{"compound": "interstitial H in a-InGaZnO4 at a reduced density of 5.24 g/cm³", "system": "168-atom supercell, sample 2, EF at the CBM, referenced to ½H2", "method": "DD-PBE0", "remark": "a learned potential made the glass; the activation energy is too high, to judge by measurements", "E_form,min + E_mig (long-range), charge +1 [eV]": 0.89}
{"compound": "oxygen vacancy in amorphous In–Ga–Zn–O (In:Ga:Zn = 2:1:3)", "system": "162-atom supercell, sample 2, EF at the CBM, referenced to ½O2", "method": "DD-PBE0", "remark": "a learned potential made the glass; not checked against measurements; corrected for the glass's own relaxation", "E_form,min + E_mig (long-range), charge +2 [eV]": 3.41}
{"compound": "interstitial H in amorphous Ga2O3", "system": "180-atom sample no. 4, Fermi level at the conduction band minimum, against ½H2", "method": "HSE06 (relaxed in HSE06)", "remark": "a learned potential made the glass; the activation energy is too high, to judge by measurements", "E_form,min + E_mig (long-range), charge +1 [eV]": 1.26}
{"compound": "oxygen vacancy in amorphous In–Ga–Zn–O (In:Ga:Zn = 2:1:1)", "system": "171-atom supercell, sample 1, EF at the CBM, referenced to ½O2", "method": "HISS", "remark": "a learned potential made the glass; not checked against measurements; corrected for the glass's own relaxation", "E_form,min + E_mig (long-range), charge +2 [eV]": 4.65}
{"compound": "an O vacancy in amorphous In-Ga-Zn oxide (In:Ga:Zn = 1:2:1)", "system": "171-atom sample no. 2, Fermi level at the conduction band minimum, against ½O2", "method": "DD-PBE0", "remark": "a learned potential made the glass; not checked against measurements; corrected for the glass's own relaxation", "E_form,min + E_mig (long-range), charge +2 [eV]": 4.29}
{"compound": "interstitial hydrogen in amorphous indium gallium oxide (In:Ga = 1:1)", "system": "180-atom supercell, sample 2, EF at the CBM, referenced to ½H2", "method": "DD-PBE0", "remark": "a learned potential made the glass; the activation energy is too high, to judge by measurements", "E_form,min + E_mig (long-range), charge +1 [eV]": 0.64}
{"compound": "oxygen vacancy in amorphous In–Ga–Zn–O (In:Ga:Zn = 10:1:1)", "system": "177-atom supercell, sample 1, EF at the CBM, referenced to ½O2", "method": "HSE06", "remark": "a learned potential made the glass; not checked against measurements", "E_form,min + E_mig (long-range), charge +2 [eV]": 2.80}
{"compound": "interstitial H in amorphous In-Ga-Zn oxide (In:Ga:Zn = 2:2:1)", "system": "168-atom sample no. 3, Fermi level at the conduction band minimum, against ½H2", "method": "HISS", "remark": "a learned potential made the glass; the activation energy is too high, to judge by measurements", "E_form,min + E_mig (long-range), charge +1 [eV]": 0.82}
{"compound": "interstitial hydrogen in amorphous indium zinc oxide (In:Zn = 2:1)", "system": "168-atom supercell, sample 2, EF at the CBM, referenced to ½H2", "method": "HISS", "remark": "a learned potential made the glass; the activation energy is too high, to judge by measurements", "E_form,min + E_mig (long-range), charge +1 [eV]": 0.05}
{"compound": "an O vacancy in amorphous In-Ga-Zn oxide (In:Ga:Zn = 3:2:1)", "system": "174-atom sample no. 5, Fermi level at the conduction band minimum, against ½O2", "method": "HISS", "remark": "a learned potential made the glass; not checked against measurements", "E_form,min + E_mig (long-range), charge +2 [eV]": 4.58}
{"compound": "an O vacancy in amorphous In-Ga-Zn oxide (In:Ga:Zn = 5:1:3)", "system": "168-atom sample no. 4, Fermi level at the conduction band minimum, against ½O2", "method": "HSE06", "remark": "a learned potential made the glass; not checked against measurements; corrected for the glass's own relaxation", "E_form,min + E_mig (long-range), charge +2 [eV]": 3.32}
{"compound": "interstitial H in amorphous In-Ga-Sn oxide (In:Ga:Sn = 4:1:1)", "system": "155-atom sample no. 1, Fermi level at the conduction band minimum, against ½H2", "method": "HSE06 (relaxed in HSE06)", "remark": "a learned potential made the glass; the activation energy is too high, to judge by measurements", "E_form,min + E_mig (long-range), charge +1 [eV]": 0.01}
{"compound": "oxygen vacancy in amorphous In–Ga–Zn–O (In:Ga:Zn = 3:1:2)", "system": "168-atom supercell, sample 6, EF at the CBM, referenced to ½O2", "method": "HSE06", "remark": "a learned potential made the glass; not checked against measurements; corrected for the glass's own relaxation; a lower path may be missing", "E_form,min + E_mig (long-range), charge +2 [eV]": 3.05}
{"compound": "V_O defect in amorphous In-Ga oxide, In/Ga = 2/1", "system": "180-atom supercell, sample 3, EF at the CBM, referenced to ½O2", "method": "HSE06", "remark": "a learned potential made the glass; not checked against measurements", "E_form,min + E_mig (long-range), charge +2 [eV]": 2.44}
{"compound": "V_O defect in amorphous Ga-Zn oxide, Ga/Zn = 1/1", "system": "162-atom supercell, sample 6, EF at the CBM, referenced to ½O2", "method": "r2SCAN", "remark": "a learned potential made the glass; not checked against measurements", "E_form,min + E_mig (long-range), charge +2 [eV]": 4.64}
{"compound": "interstitial H in amorphous In-Ga-Zn oxide (In:Ga:Zn = 2:1:2)", "system": "161-atom sample no. 5, Fermi level at the conduction band minimum, against ½H2", "method": "DD-PBE0", "remark": "a learned potential made the glass; the activation energy is too high, to judge by measurements", "E_form,min + E_mig (long-range), charge +1 [eV]": 0.48}
{"compound": "V_O defect in amorphous In-Zn oxide, In/Zn = 1/3", "system": "153-atom supercell, sample 2, EF at the CBM, referenced to ½O2", "method": "r2SCAN", "remark": "a learned potential made the glass; not checked against measurements", "E_form,min + E_mig (long-range), charge +2 [eV]": 2.92}
{"compound": "oxygen vacancy in amorphous In–Ga–Zn–O (In:Ga:Zn = 1:1:4)", "system": "156-atom supercell, sample 1, EF at the CBM, referenced to ½O2", "method": "HSE06", "remark": "a learned potential made the glass; not checked against measurements", "E_form,min + E_mig (long-range), charge +2 [eV]": 3.87}
{"compound": "V_O defect in amorphous In-Zn oxide, In/Zn = 5/1", "system": "average over samples, Fermi energy at the conduction band bottom, with respect to ½O2", "method": "HISS", "remark": "a learned potential made the glass; not checked against measurements", "E_form,min + E_mig (long-range), charge +2 [eV]": 3.28}
{"compound": "oxygen vacancy in amorphous In–Ga–Zn–O (In:Ga:Zn = 1:4:1)", "system": "average over samples, Fermi energy at the conduction band bottom, with respect to ½O2", "method": "HSE06", "remark": "a learned potential made the glass; not checked against measurements", "E_form,min + E_mig (long-range), charge +2 [eV]": 4.34}
{"compound": "interstitial hydrogen in amorphous indium gallium oxide (In:Ga = 3:1)", "system": "180-atom supercell, sample 2, EF at the CBM, referenced to ½H2", "method": "HISS", "remark": "a learned potential made the glass; the activation energy is too high, to judge by measurements", "E_form,min + E_mig (long-range), charge +1 [eV]": 0.23}
{"compound": "an O vacancy in amorphous Ga-Zn oxide (Ga:Zn = 1:5)", "system": "mean over samples, Fermi level at the conduction band minimum, against ½O2", "method": "HSE06 (relaxed in HSE06)", "remark": "a learned potential made the glass; not checked against measurements", "E_form,min + E_mig (long-range), charge +2 [eV]": 4.36}
{"compound": "an O vacancy in amorphous In-Ga-Zn oxide (In:Ga:Zn = 3:1:1)", "system": "168-atom sample no. 5, Fermi level at the conduction band minimum, against ½O2", "method": "HSE06", "remark": "a learned potential made the glass; not checked against measurements; corrected for the glass's own relaxation", "E_form,min + E_mig (long-range), charge +2 [eV]": 2.97}
{"compound": "interstitial H in amorphous In2O3", "system": "180-atom sample no. 6, Fermi level at the conduction band minimum, against ½H2", "method": "HSE06", "remark": "a learned potential made the glass; the activation energy is too high, to judge by measurements", "E_form,min + E_mig (long-range), charge +1 [eV]": -0.23}
{"compound": "hydrogen interstitial (H_i) in a-In-Ga-Zn-O with In:Ga:Zn = 4:2:3", "system": "168-atom supercell, sample 4, EF at the CBM, referenced to ½H2", "method": "HSE06 (relaxed in HSE06)", "remark": "a learned potential made the glass; the activation energy is too high, to judge by measurements", "E_form,min + E_mig (long-range), charge +1 [eV]": 0.26}
{"compound": "an O vacancy in amorphous In-Ga-Zn oxide (In:Ga:Zn = 2:3:1)", "system": "174-atom sample no. 5, Fermi level at the conduction band minimum, against ½O2", "method": "HISS", "remark": "a learned potential made the glass; not checked against measurements", "E_form,min + E_mig (long-range), charge +2 [eV]": 4.75}
{"compound": "interstitial H in amorphous In-Ga-Zn oxide (In:Ga:Zn = 1:1:2)", "system": "162-atom sample no. 5, Fermi level at the conduction band minimum, against ½H2", "method": "HSE06", "remark": "a learned potential made the glass; the activation energy is too high, to judge by measurements", "E_form,min + E_mig (long-range), charge +1 [eV]": 0.27}
{"compound": "V_O defect in amorphous Ga-Zn oxide, Ga/Zn = 5/1", "system": "174-atom supercell, sample 1, EF at the CBM, referenced to ½O2", "method": "HSE06 (relaxed in HSE06)", "remark": "a learned potential made the glass; not checked against measurements; corrected for the glass's own relaxation; a lower path may be missing", "E_form,min + E_mig (long-range), charge +2 [eV]": 5.25}
{"compound": "oxygen vacancy in amorphous In–Ga–Zn–O (In:Ga:Zn = 1:3:6)", "system": "154-atom supercell, sample 2, EF at the CBM, referenced to ½O2", "method": "HSE06 (relaxed in HSE06)", "remark": "a learned potential made the glass; not checked against measurements; corrected for the glass's own relaxation", "E_form,min + E_mig (long-range), charge +2 [eV]": 4.24}
{"compound": "an O vacancy in amorphous In-Ga-Zn oxide (In:Ga:Zn = 1:3:2)", "system": "168-atom sample no. 4, Fermi level at the conduction band minimum, against ½O2", "method": "DD-PBE0", "remark": "a learned potential made the glass; not checked against measurements; corrected for the glass's own relaxation", "E_form,min + E_mig (long-range), charge +2 [eV]": 5.18}
{"compound": "interstitial hydrogen in amorphous gallium zinc oxide (Ga:Zn = 1:2)", "system": "average over samples, Fermi energy at the conduction band bottom, with respect to ½H2", "method": "HSE06", "remark": "a learned potential made the glass; the activation energy is too high, to judge by measurements", "E_form,min + E_mig (long-range), charge +1 [eV]": 0.71}
{"compound": "an O vacancy in amorphous In-Zn oxide (In:Zn = 1:5)", "system": "150-atom sample no. 4, Fermi level at the conduction band minimum, against ½O2", "method": "DD-PBE0", "remark": "a learned potential made the glass; not checked against measurements; the highest saddle's energy is only estimated", "E_form,min + E_mig (long-range), charge +2 [eV]": 3.57}